DFT results

Rh4Zn2GaGe [P4/mmm], Zn 2p core level, reference: zinc, in space group 194 by r2SCAN meta-GGA => XPS binding energy referenced to EF 1021.56 eV, core-level shift -0.24 eV, initial-state component of the XPS chemical shift -0.54 eV, core-level shift due to final-state effects 0.30 eV
Hf3O12SnSr4 [P-1], at T = 600 K by r2SCAN meta-GGA => size of cubic forces relative to harmonic forces in per cent for classical thermal motion 20, percentage contribution of four-phonon processes to the scattering of heat-carrying phonons 16, percentage contribution of tunneling to thermal conductivity 31
AsCaMg2Sb [P3m1] by r²SCAN+rVV10 and r²SCAN (remark: signs depend on the cell's orientation) => piezoelectric charge constant (d15) -1.6 pC/N, piezoelectric charge constant (d22) 0.8 pC/N, piezoelectric charge constant (d31) -0.2 pC/N, piezoelectric charge constant (d33) -0.1 pC/N
silver oxalate [P21/c], conduction-band electrons by r²SCAN + SOC => Seebeck coefficient at 900 K and a carrier concentration of 1e+18 cm⁻³ -856 μV K⁻¹, Seebeck coefficient at 900 K and a carrier concentration of 1e+19 cm⁻³ -658 μV K⁻¹, Seebeck coefficient at 900 K and a carrier concentration of 1e+20 cm⁻³ -460 μV K⁻¹, Seebeck coefficient at 900 K and a carrier concentration of 1e+21 cm⁻³ -265 μV K⁻¹
AlIn2P3 [I-4m2], conduction-band electrons by HSE06 + SOC => (S²σ/τ)_max at T = 300 K subject to abs(S) ≥ 100 μV/K 7.5 ×10¹⁰ W/(m K² s), (S²σ/τ)_max at T = 600 K subject to abs(S) ≥ 100 μV/K 30 ×10¹⁰ W/(m K² s)
LiAlSi2O6·H2O [P1] by r2SCAN meta-GGA => largest longitudinal piezoelectric stress constant 0.31 C/m2, maximum longitudinal piezoelectric coefficient d33* 3.3 pC/N, maximum shear piezoelectric coefficient d 5.7 pC/N, magnitude of the hydrostatic piezoelectric coefficient dh 1.4 pC/N, max. longitudinal piezo voltage constant g 73.4 mV m/N, largest squared thickness coupling factor 1.9 %
AlRhF6 [R-3], holes by HSE06 + SOC (remark: The holes are so heavy that they may hop rather than move in bands, which the calculation assumes) => Seebeck coefficient at 600 K and a carrier concentration of 1e+18 cm⁻³ 866 μV K⁻¹, Seebeck coefficient at 600 K and a carrier concentration of 1e+19 cm⁻³ 668 μV K⁻¹, Seebeck coefficient at 600 K and a carrier concentration of 1e+20 cm⁻³ 469 μV K⁻¹, Seebeck coefficient at 600 K and a carrier concentration of 1e+21 cm⁻³ 268 μV K⁻¹
rhombohedral gallium fluoride, at T = 300 K by r2SCAN meta-GGA => grain-interior phonon thermal conductivity parallel to a at 100 nm grain size 7.5 W/mK, lattice thermal conductivity along the b axis within a single 100 nm grain 7.5 W/mK, lattice thermal conductivity κL of an individual 100 nm crystallite along the c axis 10 W/mK